First-principles data

1. InP (F-43m), under a constant hydrostatic pressure of 4 GPa, in tension along [111], other stresses relaxed, stress and strain counted from the hydrostatic state: r2SCAN meta-GGA (remark: on a k-mesh that may miss the band edges) calculated band gap (at 12.5% tensile strain) 0.00 eV, calculated band gap (at 15% tensile strain) 0.00 eV
2. Zn/Zr co-substituted wurtzite GaN with cation-site fractions of 16.7% Zn and 16.7% Zr, (0001) film at +2% biaxial strain, one quasi-random Ga32Zn8Zr8N48 cell, single domain: DFT (PBEsol) (remark: not checked against measurements) piezoelectric constant e33 2.33 C/m², piezoelectric constant e31 -0.34 C/m², piezoelectric constant e15 -0.17 C/m², piezoelectric constant e31,f of a clamped film -1.43 C/m²
3. the reaction H2O* + O* → 2 OH* on Cu(111): harmonic transition-state theory on RPBE//rev-vdW-DF2 log10 of the backward rate constant in s⁻¹ (300 °C, per site at unit coverages) 10.7
4. a-In–Ga–Zn–O with cation ratio In:Ga:Zn = 3:1:1, O atom (bonded to 4 In; 3.42 Å from the defect) at an O vacancy holding two H (charge +2; as one H on metal and a hydroxyl; the missing O was bonded to 3 In; nearest metals In at 1.8 Å, In at 2.5 Å, In at 2.7 Å, Zn at 3.3 Å and In at 3.5 Å): r2SCAN meta-GGA (remark: not checked against measurements; a learned potential made the glass; without the cell's charged background, about 0.2 eV higher per unit of positive charge; with the core hole its sign may differ) initial-state O 1s binding-energy shift (relative to its element's mean in the defect-free film) 0.19 eV, initial-state O 1s binding-energy shift (relative to the same atom without the defect) 0.10 eV